According to rev-vdW-DF2, SrBaGe<sub>3</sub> in C2/c has a density of states within about 0.4 eV of the Fermi level of 0.481 states/eV per atom.
According to PBEsol+DMFT, the (110) surface of AlNiS<sub>2</sub> in I-42d (3.7 Å thick film) has a largest lasting moment of a d shell in the paramagnet of 0.978 μB and a largest instantaneous moment of a d shell of 1.062 μB.
At the MACE-MPA-0+D3(BJ) (machine-learned potential) level, Ta substituting for Hf in Y2HfO5 in C2/c (1 in 4) shows a substitution energy of 2.18 eV.
According to HSE06, the (11-20) surface of TiWSi<sub>2</sub>C<sub>4</sub> in P3m1 (4.7 Å thick film) has a work function of 4.32 eV.
According to HSE06, ZnMg<sub>2</sub>Si in Amm2 has a density of states within about 0.2 eV of the Fermi level of 0.227 states/eV per atom and a mean Fermi velocity of 10.28 10⁵ m/s.
According to HSE03, the (001) surface of PbSnSe2 in P4/nmm (12.1 Å film) has a calculated smallest direct gap of 0.774 eV.
According to HSE06, the (100) surface of orthorhombic LaTiO3 in Pnma (5.6 Å film) has a density of states within about 0.2 eV of the Fermi level of 0.289 states/eV per atom.
According to r²SCAN+D3(BJ), 1T-TiSSe in P3m1 has a calculated band gap of 0.00 eV.
According to HSE06, the neutral Ca vacancy (V<sub>Ca</sub>) in Mg<sub>2</sub>Ca<sub>6</sub>N in Fm-3m (36-atom supercell, referenced to the pure elements) (remark: doubtful: it includes the strain energy of another functional's geometry) has a formation energy of 1.28 eV.
At the HISS level, the (11-20) surface of Mo2CSi in P-6m2 (8.9 Å film) shows a calculated band gap of 0.00 eV.
At the r2SCAN level, the (010) surface of Ga3NPAs in Imm2 (3.7 Å film) shows an electron affinity of 4.04 eV.
According to HSE06, Pd4Cu3Sn2 in C2/m has a calculated band gap of 0.00 eV.